Compound; Symmetry; Case; Method; Density of states within about 0.2 eV of the Fermi level [states/eV per atom]
NbTiSe3Te; P3m1; -; LDA; 0.881
Pd3AlPb2Br2; Imm2; at a pressure of 4.5 GPa; r²SCAN; 0.333